reaction C2H2(a) → CHC(a) + H(a) on RhSi(011) in the MnP structure with Si termination (axes b < a < c)
functional: rev-vdW-DF2
C–H distance in the transition state, breaking bond: 1.60 Å
ν‡ (magnitude of the imaginary frequency, fixed slab): 778 1/cm
Q_ads^TS (Bader, net): -1.60 e
ZPE correction to Ea,fwd: -0.15 eV

gas-phase reaction Al(CH3CH(CH3)O)(CH3)2 → Al(CH3)3 + CH3CHO
functional: PBE0-D3(BJ)
remark: the same calculation in ωB97M-V missed its lab check on main-group barriers; the saddle lies below the separated products
enthalpy of activation at 298 K for a single step: 155.3 kJ/mol
activation entropy at 298 K and 1 bar (one step): -11 J/(mol K)

Zr5Al4 [P63/mcm], r2SCAN structure
functional: HSE06 + Boltzmann transport with a constant mean free path
remark: the same calculation in r2SCAN missed its lab check; so anisotropic that a polycrystal's value can lie far from the mean
Hall carrier concentration nH at 295 K (from the magnitude of the mean RH): 2.79 ×10²² cm⁻³
Hall mobility μH at 295 K per nanometer of mean free path: 1.08 cm²/(V s)

CaAl2Si2 [P-3m1], r2SCAN structure
functional: HSE06
remark: its Fermi surface is small, so slight doping could change this greatly
ballistic conductance per unit area across the (0001) plane: 0.0180 ×10¹⁵ S/m²
ballistic conductance per unit area across the (10-10) plane: 0.0320 ×10¹⁵ S/m²
ballistic conductance per unit area across the (11-20) plane: 0.0324 ×10¹⁵ S/m²
ballistic conductance per unit area across the (10-11) plane: 0.0300 ×10¹⁵ S/m²

indium zinc oxide (amorphous, 1 In per 1 Zn), O atom (bonded to 4 In at 2.16 to 2.31 Å), defect-free, quenched sample 3
functional: HSE06 on r2SCAN geometries
remark: such values missed their lab check; a learned potential made the glass
¹⁷O quadrupole coupling constant (C_Q): 1.68 MHz

gaseous SiH2Et2, name: diethylsilane
functional: ωB97M-V without VV10//ωB97X-D3(BJ)
remark: not checked against measurements
mean static electronic polarisability: 11.7 Å³

gas-phase reaction Y(NMe2)3 + H2O → Y(NMe2)2(OH) + HNMe2
functional: ωB97M(2)//PBE0-D3(BJ)
remark: not checked against measurements
enthalpy of reaction at 298 K: -78.3 kJ/mol

sublimation 1/2 Al2(C6H11O)2Cl4(s) → AlC6Cl2H11O(g) (C6H11O has SMILES [O-]C1CCCCC1), molecular crystal, space group P-1, 1 formula unit per primitive cell
functional: rev-vdW-DF2
remark: this method missed its lab check on differences between like compounds; this functional's sublimation energies depend on the pseudopotentials
sublimation energy excluding zero-point and thermal contributions: 222.5 kJ/mol
ΔH_sub(298 K): 217.0 kJ/mol